DFT results

BaCaMo$_2$O$_8$ [I$\bar{4}$]; LDA (remark: doubtful); electron effective mass m*: 2.04 mₑ
PSeBr [R3m]; HSE06+D3(BJ) (remark: without LO-TO splitting); maximum zone-center phonon frequency (no LO-TO splitting): 394 cm-1
Nb4B2SnAs [P-6m2]; r2SCAN; ab-plane electron-phonon resistivity at 300 K: 27.12 μΩ-cm; ρ$_{ph}$(300 K) along c: 28.52 μΩ-cm; EPC constant λ: 0.302; electronic mean free path at T = 300 K: 8.031 nm
RhNiSi4 [R-3m]; LDA; ΔE$_f$: -0.52 eV atom⁻¹
AgCuTl2S4 [I-42m]; PBEsol; average volume per atom: 23.3 Å^3/atom
cubic Laves phase TaCr$_2$, +2.25% biaxial (111) strain at constant perpendicular cell length; HSE06; DOS within ~0.2 eV of E$_F$: 0.540 states/eV per atom; energy relative to the unstrained structure: 24.84 meV/atom; average of the two in-plane principal stresses (tension taken as positive): 12.51 GPa
BaBO$_3$ [P1], pressure: 4.5 GPa; evGW0@r2SCAN; calculated band-gap energy: 5.78 eV
Ga$_2$Al$_2$BN$_5$ [R3m]; r2SCAN; electron effective mass m*: 0.43 mₑ
Mg4InGaBi2N8 [Pm]; PBEsol; bulk elastic modulus: 120 GPa
Ni$_2$PtTe$_6$ [R$\bar{3}$]; PBEsol; bulk elastic modulus: 65 GPa
KNaCu$_2$Se$_2$ [P$\bar{3}$m1]; r2SCAN; directional harmonic mean hole mass ⟨1/m$_h$*⟩⁻¹: 0.205 mₑ
SiBiSe3 [P-31m]; vdW-DF3-opt2; calculated direct band gap: 0.830 eV
NaAl$_2$S$_3$I [Cm], (001)-plane biaxial strain: -1.5%; PBEsol; minimum optical phonon frequency ω$_{min}$ at the Γ point (imaginary modes negative): 36.82 cm-1; mean electronic dielectric constant ε$_∞$: 4.120; long-wavelength refractive index n$_∞$ averaged over polarisation directions: 2.030
rock-salt indium nitride, -1.5% [110] uniaxial strain; optB88-vdW; DOS within ~0.2 eV of E$_F$: 0.119 states/eV per atom; energy relative to the unstrained structure: 2.527 meV/atom; uniaxial stress (tension positive): -3.919 GPa
Cu$_2$MgGeSe$_4$ [I$\bar{4}$2m]; HSE06; calculated direct band gap: 1.308 eV; directional harmonic mean hole mass ⟨1/m$_h$*⟩⁻¹: 0.349 mₑ
B3 beryllium selenide, (111)-plane biaxial strain: +1.2%; AM05; calculated band-gap energy: 2.50 eV [experiment: unstrained BeSe (F-43m): band gap = 4.2 eV]
HfTi$_4$NbN$_6$ [P4/mmm]; PBEsol; DOS within ~0.4 eV of E$_F$: 0.414 states/eV per atom; Hill shear modulus: 186.7 GPa; Hill-averaged Young's modulus: 462.4 GPa; C$_{11}$: 537.6 GPa; C$_{12}$: 250.0 GPa; C$_{13}$: 109.8 GPa
Be2Zn2STe3 [P-4m2]; LDA; directional harmonic mean hole mass ⟨1/m$_h$*⟩⁻¹: 0.269 mₑ
TaNbPt$_2$Pd$_8$ [C2/m]; PBEsol; average volume per atom: 15.0 Å^3/atom
A15 Ti$_3$Pd; HSE06; ΔE$_f$: -0.36 eV atom⁻¹
Sr$_4$Mg$_2$SbAs$_3$ [Cm]; PET-OMat-S (machine-learned potential); Hill shear modulus: 23.11 GPa; Hill-averaged Young's modulus: 57.37 GPa; largest normal-mode wavenumber at the simulation cell's Brillouin-zone center: 257.8 cm-1; mixing enthalpy with respect to Cmc21 Sr$_2$MgSb$_2$ and Cmc21 Sr$_2$MgAs$_2$: 3.433 meV/atom; VRH Poisson's ratio: 0.241; longitudinal sound velocity v$_l$ (polycrystalline): 4.100 km s⁻¹
Ni$_2$CuAl$_3$ [Cmmm], pressure: 20 GPa; PET-OMat-S (machine-learned potential); minimum optical phonon frequency ω$_{min}$ at the Γ point (imaginary modes negative): 97.29 cm-1
CdSiPBi [I2$_1$2$_1$2$_1$], +2.4% [010] uniaxial strain; PBEsol; minimum optical phonon frequency ω$_{min}$ at the Γ point (imaginary modes negative): 31.44 cm-1
Li$_2$RuIn [F$\bar{4}$3m]; WC; DOS within ~0.2 eV of E$_F$: 0.540 states/eV per atom; avg. Fermi velocity v$_F$: 4.225 10⁵ m/s